Simulation summary

According to evGW0@r2SCAN, Ba3CaHf2S8 (P-3m1, trigonal) has a calculated bandgap energy of 4.02 eV.